{"compound": "aluminum arsenide (AlAs)", "system": "Hf dopant on an Al site, defect charge of +1", "method": "HSE06", "Hf–As interatomic distance (4 closest As neighbours) [angstrom]": 2.57, "radial force constant k_r between Hf and each of its 4 nearest As neighbours [eV/Å²]": 8.7}